First-principles data

We ran r2SCAN+D3(BJ) on AsAt3 (No. 148) and found that its calculated E_gap is 1.8 eV.